Calculated properties

Calculations on an extra O atom in amorphous Ti42Si8N50 (in one cell, at the highest saddle of the easiest endless path, with nearby atoms Si 1.72, Ti 2.15, Ti 2.19, Ti 2.71 Å away, without zero-point energy) with PBEsol on rescaled r2SCAN geometries (remark: not checked against measurements; the glass itself settled at a site, which makes this unsure; a saddle's energy may be too low, if the glass itself settled; a most stable site has a host atom moved to another place, and a lower one may have been missed; for H in metallic glasses such barriers are mostly above the measured ones; a learned potential made the glass) yield an Ea for diffusion of 3.22 eV.
Calculations on Co/AlN(10-10) (single adatom, bare surface) (no reaction with the surface) with r2SCAN+rVV10 (remark: this method missed its lab check) yield an E_bind vs. free atom (> 0 if bound) of 2.72 eV.
Calculations on interstitial H in non-crystalline In-Sc oxide of metal ratio In:Sc = 5:1 with DFT-HSE06 (remark: a learned potential made the glass; not checked against measurements; the RPA puts such levels lower in energy; some of its traps are shallow in r2SCAN, and may ionise in a larger cell) yield a σ of ε(+1/-1) over sites of 0.25 eV and a standard deviation over sites of the transition level ε(+1/-1), including any exothermic hop at each charge of 0.28 eV.
With rev-vdW-DF2, we obtain for atomic H adsorbed on Si-terminated PtSi(011) (axes b < a < c) precovered with 5.1 H per nm² (1.58 nm² cell) (remark: this method missed its lab check on clean surfaces) an energy of formation from H2(g) of 0.05 eV and a change in E_ads with respect to the pristine surface (positive = less strongly bound) of 0.70 eV.